L10 NiCo was studied in DFT (LDA), where its net magnetization equals 1.12 Bohr magnetons per atom. When Co0.5Ni0.5 (alloy, Fm-3m) is measured, the saturation moment per atom is 1.14 μB.

Within DFT (r2SCAN), Mo3MnAl2C2 (P3m1) is found to have a net magnetization of 0.27 Bohr magnetons per atom.

perovskite UKO$_3$ was studied in DFT-PBEsol, where its net magnetization equals 0.20 Bohr magnetons per atom.

A (101)-oriented slab of Zn$_2$RuTi$_3$ (≈9-Å-thick layer, film plane {310} in the underlying cubic frame, outermost Ti exchanged for Hf) was studied in DFT (r2SCAN), where its net magnetization equals 0.15 Bohr magnetons per atom.

A (010)-oriented slab of Zn$_5$Co$_6$Hf (≈12-Å-thick layer, film plane {110} in the underlying cubic frame, outermost Zn exchanged for Hg) was studied in HISS, where its net magnetization equals 0.85 Bohr magnetons per atom.

Within DFT-PBEsol, TiCsTeSe (Cc) is found to have a net magnetization of 0.25 Bohr magnetons per atom.

Within hybrid DFT (HSE06), ReSrF$_6$ (Fm$\bar{3}$m) is found to have a net magnetization of 0.38 Bohr magnetons per atom.

Within BEEF-vdW, a sheet of FeGeOSe (Pca21) (1 layer) (remark: not the ground state) is found to have a net magnetization of 1.00 Bohr magnetons per atom.